First-principles data

[DSH] CaPdO₃ (space group P6₃22, No. 182), Na incorporated on the Ca sublattice (Na(Ca)), 1/6 substitution: theoretical ε(lowest unoccupied) − ε(highest occupied) = 0.000 eV, total magnetization of the cell = 1 μ_B, maximum spin magnetic moment on a single atom = 0.118 μ_B
[RS-DDH] Na₂YAgI₆ (space group R3, No. 146), neutral O interstitial (Oᵢ), 30-atom supercell: theoretical maximum bandgap in the neighbourhood of the Fermi energy = 4.247 eV, theoretical ε(lowest unoccupied) − ε(highest occupied) = 4.247 eV
[vdW-DF3-opt2] Ti₃Nb₂Ru₅(101) surface (space group P4/mmm, No. 123), 9.0 Å slab: work function φ = 4.3 eV
[DFT-PBEsol] NbWTi₂O₈ (space group Cmm2, No. 35), neutral antisite Nb on the Ti sublattice (Nb(Ti)) (site 2 of 2), 24-atom cell, chemical potentials of the pure elements: energy of formation = 1.4 eV